crystal, space group, method, volume [Å³/atom]
GaIn3AsPSb2, Amm2, DFT-HSE06, 29.5